Calculated properties

When BaCaTiSnO6 (F-43m) is calculated with WC (remark: doubtful: it includes the strain energy of another functional's geometry), the enthalpy of mixing ΔH_mix from the Fm-3m end members Ba2TiSnO6 and Ca2TiSnO6 is 11.01 meV/atom.